Computed values

Task: estimate the r2SCAN result for O2Ru [Pa-3].
Answer: G 160 GPa and Young modulus 399 GPa

Q: What does r2SCAN give for Ca3La2Ag3CrF18 [P1]?
A: The G is 29 GPa and the Young modulus is 76 GPa.

Task: estimate the r2SCAN result for O5TaV [P4/n].
Answer: G 56 GPa and Young modulus 125 GPa

Task: estimate the r2SCAN result for ScTe [P63/mmc].
Answer: G 34 GPa and Young modulus 88 GPa

Task: estimate the r²SCAN+rVV10 result for CsLaZnS3 [Cmcm].
Answer: G 15 GPa and Young modulus 39 GPa

Task: estimate the r2SCAN result for PtSr3 [P6322].
Answer: G 12 GPa and Young modulus 30 GPa

Task: estimate the r²SCAN+rVV10 result for stannite-type Cu2GeTe4Zn.
Answer: G 26 GPa and Young modulus 69 GPa

Q: What does r2SCAN give for K4BaNb5O15 [P4/mmm]?
A: The G is 111 GPa and the Young modulus is 276 GPa.

Q: What does r2SCAN give for Ba8N8O16Ta7Tc [P4mm]?
A: The G is 86 GPa and the Young modulus is 212 GPa.

Q: What does r²SCAN+rVV10 give for chalcopyrite AgAlSe2 [I-42d]?
A: The G is 16 GPa and the Young modulus is 44 GPa.

Q: What does r2SCAN give for HgMg2 [Pnma]?
A: The G is 21 GPa and the Young modulus is 54 GPa.

Task: estimate the PBEsol result for BHf2N [Cmcm].
Answer: G 147 GPa and Young modulus 364 GPa

Task: estimate the r2SCAN result for GaSeY2 [Cmcm].
Answer: G 51 GPa and Young modulus 126 GPa

Q: What does LDA give for RhGe [Pnma]?
A: The G is 67 GPa and the Young modulus is 180 GPa.

Q: What does r2SCAN give for Cd8P32Si16TaZn7 [I-4]?
A: The G is 46 GPa and the Young modulus is 116 GPa.

Q: What does r2SCAN give for hexagonal Gd2O2S?
A: The G is 66 GPa and the Young modulus is 167 GPa.

Task: estimate the r2SCAN result for Ga9Lu3Os2 [Immm].
Answer: G 74 GPa and Young modulus 184 GPa

Task: estimate the r²SCAN+rVV10 result for I7SeTa3 [P63mc].
Answer: G 20 GPa and Young modulus 49 GPa

Q: What does r2SCAN give for BaCuLaS3 [Cmcm]?
A: The G is 15 GPa and the Young modulus is 42 GPa.

Q: What does r²SCAN+rVV10 give for cubic Al3Zr?
A: The G is 76 GPa and the Young modulus is 187 GPa.
Experiment gives Al3Zr (tetragonal, I4/mmm) a Young's modulus of 196 GPa.

Task: estimate the r²SCAN+U result for LiMn4O8 [Cm].
Answer: G 67 GPa and Young modulus 170 GPa

Task: estimate the r2SCAN result for CFe2GaY [Cmcm].
Answer: G 57 GPa and Young modulus 148 GPa

Task: estimate the r2SCAN result for AcNi2 [P6/mmm].
Answer: G 31 GPa and Young modulus 84 GPa

Task: estimate the r2SCAN result for SiTaTi [Fddd].
Answer: G 127 GPa and Young modulus 311 GPa